Calculated properties

Formula; Symmetry; Method; Magnetic moment [μB/atom]
CaSe2O5; C2/c; r2SCAN; 0.00